DFT results

Q: What does DFT (r2SCAN) give for wurtz-stannite Cu2MgSiS4?
A: The elastic constant C44 is 26.9 GPa, the elastic constant C55 is 27.7 GPa and the elastic constant C66 is 29.7 GPa.

Task: estimate the r2SCAN+U result for monoclinic Li2MnO3.
Answer: elastic constant C11 312 GPa, elastic constant C12 72.5 GPa, elastic constant C13 39.6 GPa, elastic constant C22 315 GPa, elastic constant C23 38.2 GPa and elastic constant C33 236 GPa